Computed values

| Compound | Space group | System | Theory | Energy relative to the unstrained cell [meV/atom] | Mean in-plane stress, positive in tension [GPa] |
|---|---|---|---|---|---|
| Sc5AlN6 | C2/m | -1% biaxial strain in the (001) plane | DFT (PBE) | 3.500 | -4.912 |